First-principles data

formula & case & method & remark & result \\
\hline
low-density amorphous structure of InGaZnO₄ at 5.24 grams per cubic centimetre & O atom (bonded to 1 In, 1 Ga and 1 Zn; 3.12 Å from the defect) at an O vacancy holding one H (charge -1; as H on metal; the missing O was bonded to 1 In and 2 Zn; nearest metals In at 1.7 Å, Zn at 1.8 Å, Zn at 1.9 Å, Zn at 2.5 Å and Zn at 3.2 Å) & r2SCAN meta-GGA & not checked against measurements; a learned potential made the glass; metals trap two of the electrons, and in HSE06 such forms are almost never as stable as charge +1; without the cell's charged background, about 0.2 eV higher per unit of positive charge; with the core hole its sign may differ & initial-state ΔBE(O 1s) vs. the O mean in the defect-free film -0.18 eV; initial-state O 1s core-level binding energy shift relative to the same atom in the defect-free structure 0.06 eV \\
CH₃C(CH₃)(O)NC(CH₃)N(ads) → CH₃C(CH₃)O(ads) + CH₃C(N)N(ads) on Cu(111) & - & harmonic transition-state theory on rev-vdW-DF2 & this method missed its lab check on barriers & log10 k_fwd (s⁻¹) at 200 °C 3.8; log10 k_fwd (s⁻¹) at 300 °C 5.5; log10 k_fwd (s⁻¹) at 400 °C 6.8; log10 kb (s⁻¹ per site, unit coverages) at 300 °C 10.8 \\